DFT results

[PW6B95-D3(BJ)//ωB97X-D3(BJ)] reactant complex of the gas-phase protolysis MoH2Cp2 + HBr → MoHCp2Br + H2, S = 0 (remark: not checked against measurements): relative enthalpy at 298 K (vs. separated reactants) = -34.0 kJ mol⁻¹
[r2SCAN meta-GGA] Zn₂SnO₄ (P₄₁₂₂) with 6.25% F substitution for O (3.1×10²¹ cm⁻³), periodic array of neutral dopants, site beside 3 Zn and 1 Sn, at the undoped r2SCAN lattice, site symmetry 1 (remark: not checked against measurements; another form is close in energy, and other methods may prefer it): eigenstrain along the c axis = 0.890 %, relative change in lattice parameter perpendicular to c at zero stress = 0.656 %, dopant lattice expansion coefficient β = (Δa/a)/N = 2.38 Å3, calculated strain-only band gap change ΔE_g on doping = -0.096 eV